Simulation summary

Within r2SCAN, vacancy-mediated Si diffusion in Nb4N3 (space group I4/mmm, no. 139) (on the Nb sublattice, in a pair with one Nb vacancy) (remark: not checked against measurements) is found to have an impurity–vacancy binding energy (positive if attractive) of 0.60 eV.

Within PBEsol on r2SCAN geometries, vacancy-mediated Os diffusion in Mo2C (dimolybdenum carbide) (space group Pbcn, no. 60) (replacing molybdenum, paired with a molybdenum vacancy, with a < c < b) (remark: not checked against measurements) is found to have an impurity–vacancy binding energy (positive if attractive) of 0.34 eV.